Computed values

compound	case	theory	remark	result
Ga2O3 with an amorphous structure	nearest metal to an H on metal at an O vacancy holding one H (charge -1; with two electrons trapped on metals)	r²SCAN	such values missed their lab check; a learned potential made the glass; some sites include a lasting rearrangement of the glass; most sites are probably less stable than at charge +1	arithmetic mean of the unsigned ⁷¹Ga quadrupole couplings C_Q (eQV_zz/h) at 10 such gallium sites 24.2 MHz; magnitude of the weakest ⁷¹Ga NMR quadrupolar coupling C_Q among 10 such Ga sites 15.1 MHz; magnitude of the strongest ⁷¹Ga NMR quadrupolar coupling C_Q among 10 such Ga sites 39.4 MHz; 1σ variability of the ⁷¹Ga QCC magnitude (C_Q) among 10 Ga sites 9.1 MHz; size of the quadrupole coupling C_Q of ⁷¹Ga (mean over the 3 sites where it's bonded to 3 O and 1 H) 19.7 MHz; size of the quadrupole coupling C_Q of ⁷¹Ga (mean over the 7 sites where it's bonded to 4 O and 1 H) 26.1 MHz
amorphous In-Ga-Zn oxide (In:Ga:Zn = 1:2:1)	metal with a share of the trapped electrons at an O vacancy holding one H (charge -1; with two electrons trapped on metals)	LAK on r2SCAN geometries	such values missed their lab check; a learned potential made the glass; some sites may ionize in a larger cell; some sites aren't minima in HSE06; some sites include a lasting rearrangement of the glass; most sites are probably less stable than at charge +1	arithmetic mean of the unsigned ⁷¹Ga quadrupole couplings C_Q (eQV_zz/h) at 8 such gallium sites 22.7 MHz; magnitude of the weakest ⁷¹Ga NMR quadrupolar coupling C_Q among 8 such Ga sites 9.7 MHz; magnitude of the strongest ⁷¹Ga NMR quadrupolar coupling C_Q among 8 such Ga sites 33.3 MHz; 1σ variability of the ⁷¹Ga QCC magnitude (C_Q) among 8 Ga sites 8.1 MHz
amorphous In-Ga-Zn oxide (In:Ga:Zn = 1:3:2)	metal atom (of those within 4 Å) whose 1s level changes most at interstitial H (charge +1)	HSE06 on r2SCAN geometries	such values missed their lab check; a learned potential made the glass	magnitude of the strongest ⁷¹Ga NMR quadrupolar coupling C_Q among 8 such Ga sites 36.7 MHz; 1σ variability of the ⁷¹Ga QCC magnitude (C_Q) among 8 Ga sites 9.9 MHz
amorphous InGaZnO4 of low density (5.24 g/cm³)	metal atom (of those within 4 Å) whose 1s level changes most at an O vacancy (charge +2)	LAK on r2SCAN geometries	such values missed their lab check; a learned potential made the glass; some sites include a lasting rearrangement of the glass	arithmetic mean of the unsigned ⁷¹Ga quadrupole couplings C_Q (eQV_zz/h) at 7 such gallium sites 32.4 MHz; magnitude of the weakest ⁷¹Ga NMR quadrupolar coupling C_Q among 7 such Ga sites 6.6 MHz; magnitude of the strongest ⁷¹Ga NMR quadrupolar coupling C_Q among 7 such Ga sites 61.9 MHz; 1σ variability of the ⁷¹Ga QCC magnitude (C_Q) among 7 Ga sites 21.3 MHz
amorphous indium gallium zinc oxide with an atomic ratio of In:Ga:Zn = 3:1:2	metal atom (of those within 4 Å) whose 1s level changes most at interstitial H (charge +1)	HSE06 on r2SCAN geometries	such values missed their lab check; a learned potential made the glass; some sites aren't minima in HSE06; some sites include a lasting rearrangement of the glass	arithmetic mean of the unsigned ⁷¹Ga quadrupole couplings C_Q (eQV_zz/h) at 6 such gallium sites 17.2 MHz; magnitude of the weakest ⁷¹Ga NMR quadrupolar coupling C_Q among 6 such Ga sites 8.6 MHz; magnitude of the strongest ⁷¹Ga NMR quadrupolar coupling C_Q among 6 such Ga sites 27.6 MHz; 1σ variability of the ⁷¹Ga QCC magnitude (C_Q) among 6 Ga sites 7.5 MHz
amorphous indium gallium zinc oxide with an atomic ratio of In:Ga:Zn = 2:2:1	metal atom (of those within 4 Å) whose 1s level changes most at interstitial H (charge +1)	LAK on r2SCAN geometries	such values missed their lab check; a learned potential made the glass; some sites include a lasting rearrangement of the glass	magnitude of the strongest ⁷¹Ga NMR quadrupolar coupling C_Q among 11 such Ga sites 39.8 MHz; 1σ variability of the ⁷¹Ga QCC magnitude (C_Q) among 11 Ga sites 8.4 MHz; size of the quadrupole coupling C_Q of ⁷¹Ga (mean over the 8 sites where it's bonded to 4 O) 23.1 MHz; size of the quadrupole coupling C_Q of ⁷¹Ga (mean over the 3 sites where it's bonded to 5 O) 18.1 MHz
amorphous indium gallium zinc oxide with an atomic ratio of In:Ga:Zn = 4:1:1	metal with a share of the trapped electrons at an O vacancy holding one H (charge -1; with two electrons trapped on metals)	r²SCAN	such values missed their lab check; a learned potential made the glass; some sites may ionize in a larger cell; some sites aren't minima in HSE06; some sites include a lasting rearrangement of the glass; most sites are probably less stable than at charge +1	arithmetic mean of the unsigned ⁷¹Ga quadrupole couplings C_Q (eQV_zz/h) at 4 such gallium sites 16.4 MHz; magnitude of the weakest ⁷¹Ga NMR quadrupolar coupling C_Q among 4 such Ga sites 8.9 MHz; magnitude of the strongest ⁷¹Ga NMR quadrupolar coupling C_Q among 4 such Ga sites 27.6 MHz; 1σ variability of the ⁷¹Ga QCC magnitude (C_Q) among 4 Ga sites 8.9 MHz
amorphous indium gallium zinc oxide with an atomic ratio of In:Ga:Zn = 2:3:1	metal atom (of those within 4 Å) whose 1s level changes most at an O vacancy (charge +2)	r²SCAN	such values missed their lab check; a learned potential made the glass; some sites include a lasting rearrangement of the glass	arithmetic mean of the unsigned ⁷¹Ga quadrupole couplings C_Q (eQV_zz/h) at 6 such gallium sites 19.7 MHz; magnitude of the weakest ⁷¹Ga NMR quadrupolar coupling C_Q among 6 such Ga sites 6.1 MHz; magnitude of the strongest ⁷¹Ga NMR quadrupolar coupling C_Q among 6 such Ga sites 28.5 MHz; 1σ variability of the ⁷¹Ga QCC magnitude (C_Q) among 6 Ga sites 8.1 MHz
amorphous indium gallium zinc oxide with an atomic ratio of In:Ga:Zn = 5:1:3	nearest metal to an H on metal at an O vacancy holding one H (charge +1)	HSE06 on r2SCAN geometries	such values missed their lab check; a learned potential made the glass	arithmetic mean of the unsigned ⁷¹Ga quadrupole couplings C_Q (eQV_zz/h) at 4 such gallium sites 17.8 MHz; magnitude of the weakest ⁷¹Ga NMR quadrupolar coupling C_Q among 4 such Ga sites 6.9 MHz; magnitude of the strongest ⁷¹Ga NMR quadrupolar coupling C_Q among 4 such Ga sites 23.0 MHz; 1σ variability of the ⁷¹Ga QCC magnitude (C_Q) among 4 Ga sites 7.4 MHz
amorphous Ga-Zn oxide (Ga:Zn = 1:1)	metal with a share of the trapped electrons at an O vacancy holding one H (charge -1; with two electrons trapped on metals)	r²SCAN	such values missed their lab check; a learned potential made the glass; most sites are probably less stable than at charge +1	magnitude of the strongest ⁷¹Ga NMR quadrupolar coupling C_Q among 8 such Ga sites 29.4 MHz; 1σ variability of the ⁷¹Ga QCC magnitude (C_Q) among 8 Ga sites 4.7 MHz
amorphous indium gallium zinc oxide with an atomic ratio of In:Ga:Zn = 1:1:4	metal with a share of the trapped electrons at an O vacancy (charge 0)	HSE06 on r2SCAN geometries	such values missed their lab check; a learned potential made the glass; some sites include a lasting rearrangement of the glass	arithmetic mean of the unsigned ⁷¹Ga quadrupole couplings C_Q (eQV_zz/h) at 8 such gallium sites 18.8 MHz; magnitude of the weakest ⁷¹Ga NMR quadrupolar coupling C_Q among 8 such Ga sites 9.9 MHz; magnitude of the strongest ⁷¹Ga NMR quadrupolar coupling C_Q among 8 such Ga sites 34.8 MHz; 1σ variability of the ⁷¹Ga QCC magnitude (C_Q) among 8 Ga sites 8.3 MHz
amorphous In-Ga-O with In:Ga = 1:1	metal atom (of those within 4 Å) whose 1s level changes most at an O vacancy (charge +2)	LAK on r2SCAN geometries	such values missed their lab check; a learned potential made the glass; some sites include a lasting rearrangement of the glass	arithmetic mean of the unsigned ⁷¹Ga quadrupole couplings C_Q (eQV_zz/h) at 6 such gallium sites 18.3 MHz; magnitude of the weakest ⁷¹Ga NMR quadrupolar coupling C_Q among 6 such Ga sites 7.9 MHz; magnitude of the strongest ⁷¹Ga NMR quadrupolar coupling C_Q among 6 such Ga sites 25.6 MHz; 1σ variability of the ⁷¹Ga QCC magnitude (C_Q) among 6 Ga sites 8.0 MHz
amorphous indium gallium zinc oxide with an atomic ratio of In:Ga:Zn = 2:1:2	metal with a share of the trapped electrons at an O vacancy (charge 0)	LAK on r2SCAN geometries	such values missed their lab check; a learned potential made the glass; some sites may ionize in a larger cell	magnitude of the strongest ⁷¹Ga NMR quadrupolar coupling C_Q among 11 such Ga sites 34.6 MHz; 1σ variability of the ⁷¹Ga QCC magnitude (C_Q) among 11 Ga sites 6.5 MHz; size of the quadrupole coupling C_Q of ⁷¹Ga (mean over the 8 sites where it's bonded to 3 O) 18.8 MHz; size of the quadrupole coupling C_Q of ⁷¹Ga (mean over the 3 sites where it's bonded to 4 O) 23.1 MHz
amorphous indium gallium zinc oxide with an atomic ratio of In:Ga:Zn = 5:1:6	metal with a share of the trapped electrons at an O vacancy (charge 0)	r²SCAN	such values missed their lab check; a learned potential made the glass; some sites may ionize in a larger cell; some sites include a lasting rearrangement of the glass	arithmetic mean of the unsigned ⁷¹Ga quadrupole couplings C_Q (eQV_zz/h) at 6 such gallium sites 14.5 MHz; magnitude of the weakest ⁷¹Ga NMR quadrupolar coupling C_Q among 6 such Ga sites 10.2 MHz; magnitude of the strongest ⁷¹Ga NMR quadrupolar coupling C_Q among 6 such Ga sites 21.9 MHz; 1σ variability of the ⁷¹Ga QCC magnitude (C_Q) among 6 Ga sites 4.1 MHz
amorphous In-Ga-O with In:Ga = 3:1	nearest metal to an H on metal at an O vacancy holding two H (charge 0)	r²SCAN	such values missed their lab check; a learned potential made the glass	arithmetic mean of the unsigned ⁷¹Ga quadrupole couplings C_Q (eQV_zz/h) at 6 such gallium sites 21.6 MHz; magnitude of the weakest ⁷¹Ga NMR quadrupolar coupling C_Q among 6 such Ga sites 12.4 MHz; magnitude of the strongest ⁷¹Ga NMR quadrupolar coupling C_Q among 6 such Ga sites 34.0 MHz; 1σ variability of the ⁷¹Ga QCC magnitude (C_Q) among 6 Ga sites 10.0 MHz
amorphous In-Ga-Zn oxide (In:Ga:Zn = 1:3:6)	nearest metal to an H on metal at an O vacancy holding one H (charge -1; with two electrons trapped on metals)	LAK on r2SCAN geometries	such values missed their lab check; a learned potential made the glass; some sites may ionize in a larger cell; most sites are probably less stable than at charge +1	arithmetic mean of the unsigned ⁷¹Ga quadrupole couplings C_Q (eQV_zz/h) at 6 such gallium sites 23.4 MHz; magnitude of the weakest ⁷¹Ga NMR quadrupolar coupling C_Q among 6 such Ga sites 18.0 MHz; magnitude of the strongest ⁷¹Ga NMR quadrupolar coupling C_Q among 6 such Ga sites 27.8 MHz; 1σ variability of the ⁷¹Ga QCC magnitude (C_Q) among 6 Ga sites 4.0 MHz
amorphous indium gallium zinc oxide with an atomic ratio of In:Ga:Zn = 2:1:1	nearest metal to an H on metal at an O vacancy holding one H (charge +1)	HSE06 on r2SCAN geometries	such values missed their lab check; a learned potential made the glass	arithmetic mean of the unsigned ⁷¹Ga quadrupole couplings C_Q (eQV_zz/h) at 7 such gallium sites 19.0 MHz; magnitude of the weakest ⁷¹Ga NMR quadrupolar coupling C_Q among 7 such Ga sites 6.3 MHz; magnitude of the strongest ⁷¹Ga NMR quadrupolar coupling C_Q among 7 such Ga sites 27.5 MHz; 1σ variability of the ⁷¹Ga QCC magnitude (C_Q) among 7 Ga sites 7.1 MHz
amorphous Ga-Zn oxide (Ga:Zn = 5:1)	nearest metal to an H on metal at interstitial H (charge -1)	r²SCAN	such values missed their lab check; a learned potential made the glass; some sites include a lasting rearrangement of the glass; most sites probably have a lower form	arithmetic mean of the unsigned ⁷¹Ga quadrupole couplings C_Q (eQV_zz/h) at 7 such gallium sites 22.5 MHz; magnitude of the weakest ⁷¹Ga NMR quadrupolar coupling C_Q among 7 such Ga sites 10.2 MHz; magnitude of the strongest ⁷¹Ga NMR quadrupolar coupling C_Q among 7 such Ga sites 35.5 MHz; 1σ variability of the ⁷¹Ga QCC magnitude (C_Q) among 7 Ga sites 9.3 MHz; size of the quadrupole coupling C_Q of ⁷¹Ga (mean over the 3 sites where it's bonded to 3 O and 1 H) 18.3 MHz; size of the quadrupole coupling C_Q of ⁷¹Ga (mean over the 3 sites where it's bonded to 4 O and 1 H) 24.3 MHz
amorphous indium gallium zinc oxide with an atomic ratio of In:Ga:Zn = 3:1:1	nearest metal to an H on metal at an O vacancy holding one H (charge +1)	r²SCAN	such values missed their lab check; a learned potential made the glass	arithmetic mean of the unsigned ⁷¹Ga quadrupole couplings C_Q (eQV_zz/h) at 4 such gallium sites 11.0 MHz; magnitude of the weakest ⁷¹Ga NMR quadrupolar coupling C_Q among 4 such Ga sites 6.7 MHz; magnitude of the strongest ⁷¹Ga NMR quadrupolar coupling C_Q among 4 such Ga sites 13.8 MHz; 1σ variability of the ⁷¹Ga QCC magnitude (C_Q) among 4 Ga sites 3.1 MHz
amorphous Ga-Zn oxide (Ga:Zn = 2:1)	nearest metal to an H on metal at an O vacancy holding one H (charge -1; with two electrons trapped on metals)	HSE06 on r2SCAN geometries	such values missed their lab check; a learned potential made the glass; most sites are probably less stable than at charge +1	arithmetic mean of the unsigned ⁷¹Ga quadrupole couplings C_Q (eQV_zz/h) at 4 such gallium sites 23.5 MHz; magnitude of the weakest ⁷¹Ga NMR quadrupolar coupling C_Q among 4 such Ga sites 12.7 MHz; magnitude of the strongest ⁷¹Ga NMR quadrupolar coupling C_Q among 4 such Ga sites 40.4 MHz; 1σ variability of the ⁷¹Ga QCC magnitude (C_Q) among 4 Ga sites 12.1 MHz
amorphous Ga-Zn-O with Ga:Zn = 1:2	metal with a share of the trapped electrons at interstitial H (charge -1; with two electrons trapped on metals)	HSE06 on r2SCAN geometries	such values missed their lab check; a learned potential made the glass; some sites may ionize in a larger cell; some sites include a lasting rearrangement of the glass; most sites are probably less stable than at charge +1	magnitude of the strongest ⁷¹Ga NMR quadrupolar coupling C_Q among 5 such Ga sites 26.8 MHz; 1σ variability of the ⁷¹Ga QCC magnitude (C_Q) among 5 Ga sites 3.1 MHz
amorphous In-Ga-O with In:Ga = 1:5	metal atom (of those within 4 Å) whose 1s level changes most at interstitial H (charge +1)	r²SCAN	such values missed their lab check; a learned potential made the glass; some sites include a lasting rearrangement of the glass	arithmetic mean of the unsigned ⁷¹Ga quadrupole couplings C_Q (eQV_zz/h) at 7 such gallium sites 19.7 MHz; magnitude of the weakest ⁷¹Ga NMR quadrupolar coupling C_Q among 7 such Ga sites 14.8 MHz; magnitude of the strongest ⁷¹Ga NMR quadrupolar coupling C_Q among 7 such Ga sites 24.7 MHz; 1σ variability of the ⁷¹Ga QCC magnitude (C_Q) among 7 Ga sites 3.6 MHz; size of the quadrupole coupling C_Q of ⁷¹Ga (mean over the 4 sites where it's bonded to 4 O) 19.7 MHz; size of the quadrupole coupling C_Q of ⁷¹Ga (mean over the 3 sites where it's bonded to 5 O) 19.6 MHz
amorphous In-Ga-O with In:Ga = 2:1	metal atom (of those within 4 Å) whose 1s level changes most at an O vacancy (charge +2)	r²SCAN	such values missed their lab check; a learned potential made the glass; some sites aren't minima in HSE06; some sites include a lasting rearrangement of the glass	arithmetic mean of the unsigned ⁷¹Ga quadrupole couplings C_Q (eQV_zz/h) at 4 such gallium sites 19.4 MHz; magnitude of the weakest ⁷¹Ga NMR quadrupolar coupling C_Q among 4 such Ga sites 9.0 MHz; magnitude of the strongest ⁷¹Ga NMR quadrupolar coupling C_Q among 4 such Ga sites 30.8 MHz; 1σ variability of the ⁷¹Ga QCC magnitude (C_Q) among 4 Ga sites 11.0 MHz
amorphous In-Ga-O with In:Ga = 1:2	nearest metal to an H on metal at an O vacancy holding one H (charge -1; with two electrons trapped on metals)	LAK on r2SCAN geometries	such values missed their lab check; a learned potential made the glass; some sites may ionize in a larger cell; most sites are probably less stable than at charge +1	arithmetic mean of the unsigned ⁷¹Ga quadrupole couplings C_Q (eQV_zz/h) at 4 such gallium sites 23.5 MHz; magnitude of the weakest ⁷¹Ga NMR quadrupolar coupling C_Q among 4 such Ga sites 14.0 MHz; magnitude of the strongest ⁷¹Ga NMR quadrupolar coupling C_Q among 4 such Ga sites 36.1 MHz; 1σ variability of the ⁷¹Ga QCC magnitude (C_Q) among 4 Ga sites 9.3 MHz